{"formula": "MgScS₂I", "sg": "I-4m2", "case": "-0.75% biaxial strain parallel to (001)", "xc": "PBEsol", "total energy per atom referenced to zero strain [meV/atom]": 0.546, "⟨σ∥⟩ (tension positive) [GPa]": -0.413}